{"formula": "water-solvated [MoO(C6H4O2)(OH)(H2O)] complex", "case": "distorted trigonal bipyramidal, doublet, ligand bound by 2 phenolic O; ligand, in any protonation state: catecholate", "xc": "ωB97M-V/SMD//B3LYP-D4 with no outer waters", "atomic spin population of molybdenum": 0.98}